r2SCAN+rVV10 gives the reaction Mo(NMe2)4 → Mo(NMe2)3* + NMe2* (Mo(NMe2)4 = tetrakis(dimethylamido)molybdenum) on bare C54-phase TiSi₂(001) (1.57 nm² of surface per supercell) (remark: other bonds change too; the slab has a lower form) a Mo–N separation at the saddle point for the bond that breaks of 4.12 Å and a lower limit of the transition-state imaginary frequency of 168 1/cm.